Calculated properties

Calculations on aqueous Ge–H oxidation of Ge, modeled by the cluster GeH(GeH3)2-H, with HO2⁻ as the oxidizing agent (concerted oxidation with 6 additional explicit waters, etchant concentration 1 mol L⁻¹) with ωB97M-V/SMD//B3LYP-D4 (remark: this method missed its lab check; probably too high, as this functional overestimates saddles with a long O-O bond) yield an electronic energy of the transition state relative to the separated reactants (Ge-O forms, H-O forms, Ge-H breaks and O-O breaks) of 88.4 kJ/mol.